According to r²SCAN molecular dynamics, one impact of a neutral 4 eV Xe atom on adsorbate-free Pt(111) (impact at 45° to the surface normal on a slab at 0 K, incoming line at perpendicular distances of 0.89 and 1.11 Å from two uppermost Pt atoms) (remark: one trajectory, not a mean) has a kinetic energy of the reflected Xe of 2.20 eV, a share of its energy that the reflected Xe keeps of 55.0 %, an exit angle of the reflected Xe (from the normal) of 46 degrees and a scattering angle of the reflected Xe (from its incident direction) of 89 degrees.